Simulation summary

reaction Ir(C2H4)2Cp(g) + 125/12 O2(g) → Ir(s) + 9 CO2(g) + 11/3 H2(g) + 17/6 H2O(g) by optB88-vdW//rev-vdW-DF2 (remark: this method missed its lab check, putting depositions too far uphill) → electronic energy change of the reaction, ΔE -43.59 eV, reaction free energy at 200 °C with each gas at 1 bar -46.06 eV, reaction free energy at 300 °C with each gas at 1 bar -46.50 eV, reaction free energy at 400 °C with each gas at 1 bar -46.96 eV
the reaction Ru(CH2CHCHCH2)(PhEt)(g) + 14/5 N2H4(g) → Ru(s) + 4/5 PhEt(g) + 28/5 HCN(g) + 34/5 H2(g), PhEt: ethylbenzene by RPBE//rev-vdW-DF2 (remark: this method missed its lab check, putting depositions too far uphill) → electronic energy change of the reaction, ΔE 4.45 eV, reaction free energy at 200 °C with each gas at 1 bar -3.74 eV, reaction free energy at 300 °C with each gas at 1 bar -5.07 eV, reaction free energy at 400 °C with each gas at 1 bar -6.41 eV